{"formula": "pyrite-type platinum diphosphide", "sg": "Pa-3, No. 205", "case": "(001) face, t_film = 5.7 Å", "xc": "DFT (r2SCAN)", "conduction band minimum below the vacuum level [eV]": 4.97}
{"formula": "SnSb2Te4", "sg": "R-3m, No. 166", "case": "isolated sheet, 1 layer thick", "xc": "DFT (LDA)", "conduction band minimum below the vacuum level [eV]": 4.44}